Calculated properties

Q: What does r²SCAN ΔSCF give for an In atom (neighbours O at 2.09, 2.09, 2.15, 2.17 and 2.19 Å; H at 1.92 Å; nearest metal In at 3.02 Å; 1.92 Å from the defect) at interstitial H (charge -1; as H on metal; nearest metals In at 1.9 Å, In at 1.9 Å, In at 2.4 Å, In at 3.1 Å and In at 3.2 Å) in a-In-Ga-O (cation ratio In:Ga = 3:1) (remark: not checked against measurements; a learned potential made the glass; usually not the lowest form at this charge; without the cell's charged background, about 0.2 eV higher per unit of positive charge)?
A: The core-level In 3d binding-energy shift (relative to its element's mean in the defect-free film) is -0.63 eV.

Q: What does r²SCAN+rVV10 give for the band of the antisymmetric Hf-O stretch of OH bonded to three Hf (mixed with the antisymmetric Hf-O stretch of OH bonded to two Hf; one mode per cell) at the reacting site after the step O-H* + HfCl4 → O-HfCl3* + HCl on (001) facet of monoclinic HfO2 hydroxylated to 7.6 bridging OH sites per nm² (slab model with a cell area of 1.1 nm²) (remark: such values missed their lab check in r2SCAN+rVV10; the product may have lower forms; less sure, as it couples to atoms that were held)?
A: The harmonic wavenumber is 415 cm-1 and the harmonic wavenumber with D in place of H is 380 cm-1.

Q: What does TASK on r²SCAN geometries give for Zn2SnO4 (P4122) doped to 1.5×10²¹ cm⁻³ with Ta on the Zn sublattice (6.25% of sites) (periodically repeated neutral dopants, site with 6 O neighbors and point symmetry 1, r2SCAN lattice constants of the pristine host, no SOC) (remark: not checked against measurements; its carriers are neither clearly free nor bound)?
A: The shift of the valence band edge on doping (aligned at the host's cores) is -0.104 eV, the spectral weight kept by the valence band edge is 83 %, the share of the valence band edge on Ta is 0.2 % and the spin splitting of the valence band edge (minority minus majority) is 0.006 eV.

Task: estimate the rev-vdW-DF2 result for HCO coadsorbed with acac on Ru(10-15) (acac preadsorbed at 1.8 nm⁻²) (1.69 nm² cell, acac: acetylacetonate).
Answer: shortest bond from adsorbate C to surface Ru 1.94 Å, shortest bond from adsorbate O to surface Ru 2.08 Å, C-H bond length within the adsorbate 1.12 Å and C-O bond length within the adsorbate 1.28 Å